Nb_Mo–V_S complex in free-standing monolayer 2H-MoS2 | dielectric-dependent range-separated hybrid r²SCAN | most stable charge with Fermi level in mid gap: -1 e | highest stable charge: 1 e | lowest stable charge: -1 e
an adatom of Co on free-standing monolayer 2H-WS2 | r²SCAN+rVV10 | most stable charge with Fermi level in mid gap: 0.00 e
Pt adatom on a freestanding InSe monolayer | r²SCAN+rVV10 | most stable charge with Fermi level in mid gap: 0.00 e
N_Se in free-standing monolayer 1T-HfSe2 | HSE06 | most stable charge with Fermi level in mid gap: -1 e | highest stable charge: 0.00 e | lowest stable charge: -1 e
Nb on Mo's site beside an adatom of H in free-standing monolayer 2H-MoTe2 | dielectric-dependent range-separated hybrid r²SCAN | most stable charge with Fermi level in mid gap: 0.00 e | highest stable charge: 1 e | lowest stable charge: 0.00 e
Nb on W's site beside N on Se's site in free-standing monolayer 2H-WSe2 | rev-vdW-DF2 | most stable charge with Fermi level in mid gap: -1 e
substitutional defect Pt_Mo in an unsupported 2H-MoSe2 sheet one monolayer thick | rev-vdW-DF2 | most stable charge with Fermi level in mid gap: 0.00 e
divacancy on the sulfur sublattice within a single atomic plane of free-standing puckered SnS (monolayer) | dielectric-dependent range-separated hybrid r²SCAN (remark: a further charge may be stable) | most stable charge with Fermi level in mid gap: 0.00 e | highest stable charge: 2 e | lowest stable charge: -2 e
C on B's site beside C on N's site in free-standing monolayer h-BN | dielectric-dependent range-separated hybrid r²SCAN | most stable charge with Fermi level in mid gap: 0.00 e | highest stable charge: 1 e | lowest stable charge: -1 e
Re_Mo substitutional impurity in unsupported Janus monolayer MoSSe with 2H structure | HSE06 | most stable charge with Fermi level in mid gap: 1 e | highest stable charge: 1 e | lowest stable charge: 0.00 e
a vacancy of N in free-standing monolayer ZrNCl (β) | dielectric-dependent range-separated hybrid r²SCAN (remark: a further charge may be stable) | most stable charge with Fermi level in mid gap: 1 e | highest stable charge: 2 e | lowest stable charge: 0.00 e
Te at the Se site of monolayer PdSe2 in the pentagonal phase (free-standing) | HSE06 | most stable charge with Fermi level in mid gap: 0.00 e | only stable charge: 0.00 e
H_ad on free-standing ML β-As | r²SCAN+rVV10 | most stable charge with Fermi level in mid gap: 0.00 e
Bi substituting for Ga in free-standing monolayer GaS | HSE06 | most stable charge with Fermi level in mid gap: 0.00 e | highest stable charge: 2 e | lowest stable charge: -1 e
P_S in free-standing monolayer 1T-ZrS2 | dielectric-dependent range-separated hybrid r²SCAN (remark: a further charge may be stable) | most stable charge with Fermi level in mid gap: -1 e | highest stable charge: 2 e | lowest stable charge: -1 e
free-standing puckered GeS ML with C at one S site | dielectric-dependent range-separated hybrid r²SCAN | most stable charge with Fermi level in mid gap: 0.00 e | highest stable charge: 1 e | lowest stable charge: -2 e
substitutional defect Cl_Te in an unsupported 2H-WTe2 sheet one monolayer thick | rev-vdW-DF2 | most stable charge with Fermi level in mid gap: 1 e
an adatom of W on the Se face on free-standing monolayer WSSe (Janus 2H) | HSE06 | most stable charge with Fermi level in mid gap: 0.00 e | highest stable charge: 1 e | lowest stable charge: 0.00 e
monolayer phosphorene (free-standing) containing Cl_P | dielectric-dependent range-separated hybrid r²SCAN | most stable charge with Fermi level in mid gap: 0.00 e | highest stable charge: 0.00 e | lowest stable charge: -1 e
adsorbed Ti atom (Ti_ad) on free-standing monolayer 1T-PtSe2 | HSE06 | most stable charge with Fermi level in mid gap: 0.00 e | highest stable charge: 1 e | lowest stable charge: -1 e
interstitial Ga inside the layer in free-standing monolayer GaTe | dielectric-dependent range-separated hybrid r²SCAN | most stable charge with Fermi level in mid gap: 1 e | highest stable charge: 1 e | lowest stable charge: -1 e